Task: estimate the TASK result for Al4Te3Se3 [Cm].
Answer: theoretical smallest direct gap 3.622 eV

Task: estimate the r2SCANh result for Be3Zn3S4Te2 [P3m1] (+1.5% biaxial strain in the (0001) plane, other dimensions held).
Answer: theoretical smallest direct gap 2.368 eV